Computed values

HSE06 run on Fe1 Mo1 V2 (Fm3̄m) finished: ΔEf = 0.1 eV atom⁻¹
PBEsol run on Cl3 Cs2 Tl1 (Immm) finished: ΔEf = -1.7 eV atom⁻¹
HSE06 run on La1 O6 Sr2 Ta1 (C2/m) finished: ΔEf = -3.2 eV atom⁻¹
LDA run on ScZr4TiSi4 (P4/m) finished: ΔEf = -0.9 eV atom⁻¹
SCAN run on As2 Cu2 Pb1 Sr1 (P3̄m1) (remark: doubtful: it includes the strain energy of another functional's geometry) finished: ΔEf = -0.4 eV atom⁻¹
PBEsol run on Ga2 Ru3 V3 (R3m) finished: ΔEf = -0.4 eV atom⁻¹
r2SCAN run on β-B₂O₃ finished: ΔEf = -2.6 eV atom⁻¹; vs measured: B2O3 (phase not stated): formation enthalpy -1271.9 kJ/mol (single crystal, 298.15 K, fluorine combustion calorimetry)
r2SCAN run on Pd2 Zn3 (P3̄m1) finished: ΔEf = -0.4 eV atom⁻¹
PBEsol run on C2 Cr2 Hf3 N3 (R3m) finished: ΔEf = -1.0 eV atom⁻¹
revTPSS run on Ni1 Pt2 Si3 Ti3 (Cc) (remark: doubtful: it includes the strain energy of another functional's geometry) finished: ΔEf = -0.8 eV atom⁻¹
SevenNet-0 (machine-learned potential) run on Ni1 Ti4 (I4/m) finished: ΔEf = -0.2 eV atom⁻¹
PBEsol run on Mn5 Ni3 Pd1 Pt1 (Amm2) finished: ΔEf = 0.0 eV atom⁻¹
GAM run on Cl1 Cs1 Na2 O1 (P4/mbm) finished: ΔEf = -1.2 eV atom⁻¹
r2SCAN run on Mg1 Pb4 S5 (R3̄m) finished: ΔEf = -0.8 eV atom⁻¹
HSE06 run on GdCuSTe (R-3m) (remark: doubtful: it includes the strain energy of another functional's geometry) finished: ΔEf = -1.3 eV atom⁻¹
SCAN+rVV10 run on Cl5 Cs1 F1 Tc1 Tl1 (P4₂mc) (remark: doubtful: it includes the strain energy of another functional's geometry) finished: ΔEf = -1.5 eV atom⁻¹